hexagonal LiInO2 in No. 187, at 4 GPa, starting from the P3m1 structure | WC | enthalpy with the P-6m2 phase taken as zero: 0.020 meV per atom
LaY in P63/mmc, at 4 GPa | SCAN (remark: doubtful: it includes the strain energy of another functional's geometry) | enthalpy with the P-6m2 phase taken as zero: -10.33 meV per atom